Ag3PTe4 [Pmn21] by r2SCAN+rVV10 => atomic volume 29.7 A^3/atom
Zn4TeSe3 [R3m] by an optimally tuned hybrid (PBE-based) => tuned short-range Fock exchange fraction α 35.8 %, ⟨r²⟩ − ⟨r⟩² of the Wannier function used for tuning 3.51 Å²
Pb₂GaSb(1 1 6) surface [I4̄2d] by r2SCAN+rVV10 => γ_surf 0.54 J m-2
CaCu6O8 [Fm-3m], interstitial P by r2SCAN (remark: for that concentration alone, with the framework broken) => P binding energy (one added atom) 4.40 eV
LaSeF [P6₃/mmc] by r2SCAN => E_form -3.35 eV atom⁻¹
GaHfScGe₃ [Amm2] by r2SCAN => elongation of the equilibrium morphology 1.01, flatness of the equilibrium crystal habit 1.09, area fraction of the dominant facet family in the Wulff shape 30 %, weighted surface energy of the Wulff shape 1.24 J m-2, E_f of a 5 nm nanoparticle -0.360 eV atom⁻¹, particle sphericity from the Wulff construction 0.95
βII-ZnLi₂SiO₄ by a calculation of effective masses (r2SCAN on HSE06's structure, without spin-orbit coupling) => energy separation between the highest and second-highest valence bands at the VBM k-point 0.36 eV
PdHf₂Sb₃ [P4̄m2] by PBEsol => calculated energy gap 0.00 eV
Zn₈Ni₄Na [I4/mmm] by r2SCAN => total magnetic moment per atom 0.00 μ_B/atom
Ba3Mn2IrO9 [R-3m] by r2SCAN => calculated minimum direct band gap 0.23 eV
Ga₂Ni₉Fe(0 0 1) surface [P4/mmm] by r2SCAN => γ_surf 2.15 J m-2
IrTi₃O(0 0 1) surface [Cmcm] by r2SCAN => work function 3.43 eV